With r2SCAN+U+rVV10, we obtain for MnGe$_{3}$I$_{8}$ in R$\bar{3}$m a monolayer ionization potential of 6.03 eV, a single-layer electron affinity of 3.44 eV, a layer height h from lowest to highest nucleus of 3.52 Å, a layer strain upon isolation from the bulk of 0.0 %, an interlayer spacing in the crystal of 6.91 Å and a closest interlayer contact distance of 4.18 Å.
Calculations on BiGaSe3 in Ama2 with r2SCAN+rVV10 yield a monolayer ionization potential of 6.03 eV, a single-layer electron affinity of 4.20 eV, a layer height h from lowest to highest nucleus of 8.13 Å, an interlayer spacing in the crystal of 11.13 Å and a closest interlayer contact distance of 3.64 Å.
With r2SCAN+rVV10, we obtain for PtGeO$_{4}$ in C2/m a monolayer ionization potential of 7.96 eV, a single-layer electron affinity of 5.47 eV, a layer height h from lowest to highest nucleus of 1.93 Å, a layer strain upon isolation from the bulk of -0.2 %, an interlayer spacing in the crystal of 4.34 Å and a closest interlayer contact distance of 2.95 Å.
With r2SCAN+rVV10, we obtain for MgGa$_{2}$Te$_{4}$ in R$\bar{3}$m a monolayer ionization potential of 4.67 eV, a single-layer electron affinity of 4.16 eV, a layer height h from lowest to highest nucleus of 10.47 Å, a layer strain upon isolation from the bulk of 0.0 %, an interlayer spacing in the crystal of 13.95 Å and a closest interlayer contact distance of 4.25 Å.
With r2SCAN+rVV10, we obtain for TiSnS$_{4}$ in C2/m a monolayer ionization potential of 6.73 eV, a single-layer electron affinity of 6.36 eV, a layer height h from lowest to highest nucleus of 2.88 Å, a layer strain upon isolation from the bulk of 0.0 %, an interlayer spacing in the crystal of 5.85 Å and a closest interlayer contact distance of 3.56 Å.
With r2SCAN+rVV10, we obtain for AuSnPSe$_{3}$ in P$\bar{1}$ a monolayer ionization potential of 5.16 eV, a single-layer electron affinity of 3.97 eV, a layer height h from lowest to highest nucleus of 5.28 Å, an interlayer spacing in the crystal of 7.75 Å and a closest interlayer contact distance of 2.77 Å.
Calculations on CaSn$_{2}$P$_{2}$ in P6$_{3}$/mmc with r2SCAN+rVV10 yield a monolayer ionization potential of 4.92 eV, a single-layer electron affinity of 3.50 eV, a layer height h from lowest to highest nucleus of 6.48 Å, a layer strain upon isolation from the bulk of 0.0 %, an interlayer spacing in the crystal of 10.78 Å and a closest interlayer contact distance of 4.30 Å.
With r2SCAN+rVV10, we obtain for CaPbBr4 in C2/m a monolayer ionization potential of 7.20 eV, a single-layer electron affinity of 3.40 eV, a layer height h from lowest to highest nucleus of 3.29 Å, a layer strain upon isolation from the bulk of -0.2 %, an interlayer spacing in the crystal of 6.25 Å and a closest interlayer contact distance of 3.84 Å.
With r2SCAN+rVV10, we obtain for HfSeS in C2/m a monolayer ionization potential of 6.11 eV, a single-layer electron affinity of 5.12 eV, a layer height h from lowest to highest nucleus of 3.20 Å, a layer strain upon isolation from the bulk of 0.0 %, an interlayer spacing in the crystal of 6.25 Å and a closest interlayer contact distance of 3.77 Å.
Calculations on Na$_{2}$SnBr$_{6}$ in P$\bar{3}$1m with r2SCAN+rVV10 yield a monolayer ionization potential of 7.74 eV, a single-layer electron affinity of 4.96 eV, a layer height h from lowest to highest nucleus of 3.08 Å, a layer strain upon isolation from the bulk of 0.4 %, an interlayer spacing in the crystal of 6.40 Å and a closest interlayer contact distance of 3.95 Å.
With r2SCAN+rVV10, we obtain for AcIF2 in P-3m1 a monolayer ionization potential of 7.07 eV, a single-layer electron affinity of 2.09 eV, a layer height h from lowest to highest nucleus of 8.29 Å, a layer strain upon isolation from the bulk of 0.0 %, an interlayer spacing in the crystal of 11.74 Å and a closest interlayer contact distance of 4.26 Å.
Calculations on BiTe2 in C2/m with r2SCAN+rVV10 yield a monolayer ionization potential of 5.10 eV, a single-layer electron affinity of 4.18 eV, a layer height h from lowest to highest nucleus of 3.71 Å, an interlayer spacing in the crystal of 5.19 Å and a closest interlayer contact distance of 3.60 Å.
Calculations on Hg2ZnF8 in P-1 with r2SCAN+rVV10 yield a monolayer ionization potential of 8.18 eV, a single-layer electron affinity of 7.53 eV, a layer height h from lowest to highest nucleus of 2.99 Å, an interlayer spacing in the crystal of 4.71 Å and a closest interlayer contact distance of 2.59 Å.
Calculations on SnS (tin monosulfide) in P4/nmm with r2SCAN+rVV10 yield a monolayer ionization potential of 4.76 eV, a single-layer electron affinity of 3.04 eV, a layer height h from lowest to highest nucleus of 2.96 Å, a layer strain upon isolation from the bulk of 0.6 %, an interlayer spacing in the crystal of 6.29 Å and a closest interlayer contact distance of 3.73 Å.
Calculations on HfZrS$_{4}$ in C2/m with r2SCAN+rVV10 yield a monolayer ionization potential of 6.75 eV, a single-layer electron affinity of 5.23 eV, a layer height h from lowest to highest nucleus of 2.88 Å, a layer strain upon isolation from the bulk of 0.0 %, an interlayer spacing in the crystal of 6.00 Å and a closest interlayer contact distance of 3.77 Å.
Calculations on Ga$_{2}$(SO$_{4}$)(TeO$_{3}$)(OH)$_{2}$ in P2$_{1}$/m with r2SCAN+rVV10 yield a monolayer ionization potential of 7.91 eV, a single-layer electron affinity of 4.40 eV, a layer height h from lowest to highest nucleus of 8.28 Å, an interlayer spacing in the crystal of 6.92 Å and a closest interlayer contact distance of 2.59 Å.